DFT results

crystal & system & theory & remark & reactive adsorption energy from the gas (negative if exothermic) [eV] \\
\hline
SiMe2Cl2 adsorbed on amorphous HfO2 with 6.7 OH per nm² & coverage 0.84 per nm², reacted: split into SiC2H6Cl (on O) and Cl (on Hf), 1 Si-Cl bond opened & r²SCAN+rVV10 & not checked against measurements; one small patch, and a learned potential made the glass; other products may be lower & -1.83 \\
adsorbed SiH$_{2}$ on TMS-capped α-cristobalite SiO$_{2}$(101), 2.4 O-TMS/nm² and 2.4 OH/nm² & coverage 0.61 per nm², reacted: SiCH5 (with CH3 from the surface, on Si) & HSE06-D3//r²SCAN+rVV10 & not checked against measurements; one of several forms of this termination; other products may be lower & -2.71 \\
F$_{2}$ on the 2×1 reconstructed Si(100) surface terminated by one Cl per dimer atom & coverage 0.85 per nm², reacted: split into 2 × F (on Si), 1 F-F bond opened & ωB97M-V//r²SCAN+rVV10 & not checked against measurements; other products may be lower & -7.15 \\
HF adsorbed on hydroxylated α-Al2O3(1-102), with 4.1 terminal OH and 4.1 bridging OH per nm² & coverage 0.82 per nm², reacted: split into F (on Al) and H (on O), 1 F-H bond opened & r²SCAN+rVV10 & not checked against measurements & -2.61 \\
hexafluoroacetylacetone (enol) adsorbed on Mo(110), with half a layer of O in threefold hollows (2×1) & coverage 0.89 per nm², reacted: split into C5HO2F6 (on Mo) and H (on O), 1 O-H bond opened & vdW-DF2 & not checked against measurements; other products may be lower & -1.27 \\
HBr adsorbed on Ru(0001), with a quarter layer of O in hcp hollows (2×2) & coverage 0.99 per nm², reacted: split into Br (on Ru) and H (on Ru), 1 Br-H bond opened & r²SCAN+rVV10 & not checked against measurements; other products may be lower & -2.06 \\
SiH$_{3}$Cl on clean Co(0001) & coverage 1.19 per nm², reacted: split into SiH2Cl (on Co) and H (on Co), 1 Si-H bond opened & vdW-DF2 & the same calculation in r2SCAN+rVV10 missed its lab check & -0.78 \\
SiCl4 adsorbed on bare θ-TaN(0001), ending in Ta & coverage 1.12 per nm², reacted: split into SiCl (on Ta) and 3 × Cl (on Ta), 3 Si-Cl bonds opened & rev-vdW-DF2 & the same calculation in r2SCAN+rVV10 missed its lab check; the surface is metastable, as it has a lower form; other products may be lower & -7.02 \\